Calculated properties

a mean-field microkinetic model on r²SCAN+rVV10//rev-vdW-DF2 (worse than guessing on published processes) predicts that thermal atomic layer deposition of Rh on Rh(100) using [RhCl(PF3)2]2, O3 and H2, pulsed in that order (doses: 10 Pa for 2 s then 100 Pa for 10 s then 100 Pa for 10 s, with 5 s purges) (remark: this model missed its lab check; saturation is unsure, as dense layers rebuild the surface; self-limited growth) has a net Rh growth per cycle (100 °C) of 16 atoms/nm², a net Rh growth per cycle (200 °C) of 7.3 atoms/nm², a net Rh growth per cycle (300 °C) of 8.2 atoms/nm² and a net Rh growth per cycle (400 °C) of 8.8 atoms/nm².